DFT results

Formula & Space group & Functional & Result \\
\hline
Ta2Si3Te & Cmcm & r2SCAN+rVV10 & total magnetic moment per atom 0.00 Bohr magnetons per atom \\
KVO(BO$_{3}$) & No. 174 & r²SCAN & total magnetic moment per atom 0.00 Bohr magnetons per atom \\
As (arsenic) & No. 156 & r2SCAN+rVV10 & total magnetic moment per atom 0.00 Bohr magnetons per atom \\
perovskite MnVO3 & Pnma & r²SCAN & E$_{form}$ -2.38 eV atom⁻¹ \\